Simulation summary

Crystal; Case; Functional; Remark; Core-electron binding energy shift ΔCEBE of Ga 2p from the Ga mean in the defect-free film [eV]
a-Ga2O3; "Ga atom (neighbours O at 1.85, 1.89, 1.95 and 2.02 Å; H at 1.64 Å; nearest metal Ga at 3.17 Å; 1.64 Å from the defect) at interstitial H (charge -1; as H on metal; nearest metals Ga at 1.6 Å, Ga at 1.7 Å, Ga at 2.5 Å, Ga at 2.6 Å and Ga at 3.2 Å)"; r2SCAN ΔSCF; "not checked against measurements; a learned potential made the glass; usually not the lowest form at this charge; without the cell's charged background, about 0.2 eV higher per unit of positive charge"; -0.30